Simulation summary

Calculations on monoclinic Al(HPO4)(H2PO4)·4H2O in P21 with r2SCAN+rVV10 yield a per-atom electron population of the occupied Al(3p) states of 0.8, a VBM-referenced center of mass of the occupied Al 3p partial DOS of -5.01 eV, a per-atom electron population of the occupied H(1s) states of 0.4, a VBM-referenced center of mass of the occupied H 1s partial DOS of -6.79 eV, a per-atom electron population of the occupied P(3p) states of 1.1 and a VBM-referenced center of mass of the occupied P 3p partial DOS of -5.06 eV.
Calculations on tetragonal Ca2Cu4Sn3Ge in P-4m2 with r2SCAN yield a per-atom electron population of the occupied Ge(4s) states of 1.6, a centroid of the occupied Ge 4s PDOS (EF = 0) of -8.27 eV, a per-atom electron population of the occupied Ge(4p) states of 3.2 and a centroid of the occupied Ge 4p PDOS (EF = 0) of -3.15 eV.
Calculations on tetragonal FeNi4 in I4/m with r2SCAN yield a per-atom electron population of the occupied Fe(3d) states of 6.6, a centroid of the occupied Fe 3d PDOS (EF = 0) of -3.49 eV, a per-atom electron population of the occupied Ni(3d) states of 8.8 and a centroid of the occupied Ni 3d PDOS (EF = 0) of -2.38 eV.
Calculations on Ti6Ni5Pd in C2/m with r2SCAN yield a per-atom electron population of the occupied Ti(3d) states of 2.9, a centroid of the occupied Ti 3d PDOS (EF = 0) of -2.13 eV, a per-atom electron population of the occupied Ni(3d) states of 8.8, a centroid of the occupied Ni 3d PDOS (EF = 0) of -2.47 eV, a per-atom electron population of the occupied Pd(4d) states of 9.2 and a centroid of the occupied Pd 4d PDOS (EF = 0) of -4.28 eV.